| Formula | Case | Theory | Remark | log10 k_fwd (s⁻¹) at 200 °C | log10 k_fwd (s⁻¹) at 300 °C | log10 k_fwd (s⁻¹) at 400 °C | log10 of the site-normalized backward rate constant in s⁻¹ at unit coverages, 300 °C |
|---|---|---|---|---|---|---|---|
| surface reaction CH₃OH(ad) → CH₂OH(ad) + H(ad) on ethylbenzene-modified Mo(110) (1.7 molecules nm⁻²) | 1.75 nm² cell, PhEt: ethylbenzene | harmonic transition-state theory on optB88-vdW//rev-vdW-DF2 | the same calculation in rev-vdW-DF2 missed its lab check on clean surfaces' barriers; the search may have missed a lower arrangement of the layer | 6.1 | 7.1 | 7.8 | 2.0 |
| the reaction CH2C(CH2)CH2O* → tmm* + O* on Ru(0001) | tmm: trimethylenemethane | harmonic transition-state theory on optB88-vdW//rev-vdW-DF2 | the same calculation in rev-vdW-DF2 missed its lab check on barriers | 6.8 | 8.0 | 8.8 | -3.5 |